Q: What does DFT-PBEsol give for Ca2MnO6Sb [C2/m, #12] (remark: not the ground state; doubtful: the gap is so narrow that the bands may be inverted)?
A: The orientationally averaged effective hole mass (harmonic average) is 1.639 m_e.

Task: estimate the LAK result for LuOSi [R-3m, #166].
Answer: orientationally averaged effective hole mass (harmonic average) 0.661 m_e

Q: What does DFT-r2SCAN give for Cd6S3Te4Zn [R3m, #160]?
A: The orientationally averaged effective hole mass (harmonic average) is 0.275 m_e.

Q: What does GLLB-SC give for sodium bromide (NaBr) [P6_3/mmc, #194] (at 3 GPa)?
A: The orientationally averaged effective hole mass (harmonic average) is 1.114 m_e.

Q: What does DFT-r2SCAN give for arsenopyrite-type iridium pernitride (-0.5% [010] uniaxial strain)?
A: The orientationally averaged effective hole mass (harmonic average) is 0.391 m_e, the energy difference ΔE with respect to the unstrained lattice is 0.650 meV/atom and the σ_uniaxial (tensile > 0) is -4.213 GPa.

Task: estimate the DFT-PBEsol result for C4Ga4Si [P6_3mc, #186] (-0.75% biaxial strain parallel to (0001)).
Answer: orientationally averaged effective hole mass (harmonic average) 0.488 m_e and mean in-plane stress σ∥ (positive = tensile) -3.492 GPa

Q: What does rVV10 give for C12H8AuN5O3 [C2, #5] (+1.5% (001) biaxial strain, out-of-plane dimension fixed) (remark: doubtful)?
A: The orientationally averaged effective hole mass (harmonic average) is 3.025 m_e.

Task: estimate the DFT-PBEsol result for strontium orthostannate (Sr2SnO4) [P2_1/c, #14] (under uniaxial strain of +1.6% in the [010] direction, other dimensions fixed) (remark: doubtful).
Answer: orientationally averaged effective hole mass (harmonic average) 3.241 m_e

Q: What does DFT-PBEsol give for cesium aluminum telluride (CsAlTe2) [C2/c, #15]?
A: The orientationally averaged effective hole mass (harmonic average) is 0.757 m_e, the Voigt–Reuss–Hill shear modulus is 5.99 GPa, the Young's modulus E in the Hill approximation is 15.38 GPa, the Voigt-Reuss-Hill Poisson ratio ν_VRH is 0.285 and the longitudinal sound velocity vl (polycrystalline) is 2.132 km s⁻¹.

Task: estimate the PBEsol+D3(BJ) result for C4H5BrClN3 [P-1, #2] (at 1 GPa) (remark: doubtful).
Answer: orientationally averaged effective hole mass (harmonic average) 1.486 m_e

Q: What does r²SCAN+rVV10 give for GePdS2Se [C2/m, #12] (-0.75% biaxial strain parallel to (010))?
A: The orientationally averaged effective hole mass (harmonic average) is 1.371 m_e, the energy difference ΔE with respect to the unstrained lattice is 0.479 meV/atom and the mean in-plane stress σ∥ (positive = tensile) is -0.358 GPa.

Task: estimate the DFT-r2SCAN result for wolframite InTaO4 [P2/c].
Answer: orientationally averaged effective hole mass (harmonic average) 2.002 m_e and median ħω of optical transitions 8.316 eV